According to PBE0-D3(BJ)//ωB97X-D3(BJ), the H-loss channel forming SbF⁻ in DEA to gaseous SbHF (remark: not checked against measurements) has a thermochemical threshold energy at 0 K of 1.22 eV. At the PBE0-D3(BJ)//ωB97X-D3(BJ) level, the Br-loss channel forming MoBr(CO)4⁻ in DEA to gaseous MoBr2(CO)4 (remark: not checked against measurements) shows a thermochemical threshold energy at 0 K of -1.00 eV. At the r2SCAN-D4//ωB97X-D3(BJ) level, the gas-phase dissociative ionization e⁻ + ZnMe2(PH3) → ZnMe(PH3) + CH3⁺ + 2 e⁻ (remark: not checked against measurements) shows a thermochemical threshold energy at 0 K of 13.03 eV. According to r2SCAN-D4//ωB97X-D3(BJ), the gas-phase dissociative electron attachment e⁻ + Ge(OH)(dmap) → Ge(dmap)⁻ (rearranged) + OH (dmap: 1-dimethylamino-2-propoxo) (remark: not checked against measurements) has a thermochemical threshold energy at 0 K of 4.12 eV.